[PBE] (010)-oriented InGaPAs surface in Cm, 8.2 Å thin film: surface energy = 0.42 J m⁻²
[PBEsol] (0001)-oriented hexagonal lanthanum chloride surface, 10.8 Å thin film: ⟨dNN⟩ = 2.817 Å, distance between the top and bottom atomic planes of the slab = 8.957 Å, shortest interatomic distance = 2.731 Å
[HSE06@PBE] NaLuO2 in I4_1/amd, sodium-site lead, site fraction 1/8: computed maximum bandgap in the neighbourhood of the Fermi energy = 2.472 eV, computed ε(lowest unoccupied) − ε(highest occupied) = 1.177 eV, cell spin magnetic moment = 1 Bohr magnetons, largest local spin magnetic moment μ_spin = 0.170 Bohr magnetons
[rigid-ion Morse (force field)] BaSrTiSnO6 in I-4 (remark: doubtful): bulk modulus K = 160 GPa
[PBEsol] Cd3Hg3Se2Te4 in P3m1, cadmium-site indium (next to 3 Se and 1 Te), site fraction 1/9: energy of substitution = 0.61 eV
[PBEsol] Al4N3F3 in C2: effective mass of electrons = 0.34 m0
[PBE] Bi3SbSe3Te3, selenium-site bromine (next to 3 Bi) in a sheet, site fraction 1/6 (remark: doubtful): cell spin magnetic moment = 0.478 Bohr magnetons, largest local spin magnetic moment μ_spin = 0.027 Bohr magnetons
[r2SCAN+SOC] SnGe4CSi14 in P1: harmonic mean of the directional hole effective masses = 0.219 m0
[r2SCAN] Co3Ge2S2 in R-3m: density of states within about 0.4 eV of the Fermi energy = 0.408 states/eV per atom, spin polarization P close to the Fermi level = 45.88 %, largest local spin magnetic moment μ_spin = 0.388 Bohr magnetons
[PBE+D3(BJ)] V2CO2 in I-4m2, ultrathin sheet, 3 layers thick: ⟨dNN⟩ = 1.818 Å, thickness t measured between outermost atomic centres = 16.77 Å, mean interlayer d-spacing = 6.290 Å
[PET-OMat-S (machine-learned potential)] MgZnTe2 in P3m1, tellurium-site nitrogen (next to 3 Mg and 1 Zn), site fraction 1/18: energy of substitution = 1.07 eV
[MACE-MPA-0 (machine-learned potential)] Sn2SiHfO8 in Pmmm: bulk modulus K = 201 GPa